At the r2SCAN level, dhcp FeH (P63/mmc) shows a distance between the nearest iron and hydrogen atoms of 1.88 Å. At the r2SCAN+U level, RuNi2Li3O6 (C2/m) shows a distance between the nearest ruthenium and oxygen atoms of 1.96 Å, a distance between the nearest nickel and oxygen atoms of 2.06 Å and a distance between the nearest lithium and oxygen atoms of 2.10 Å.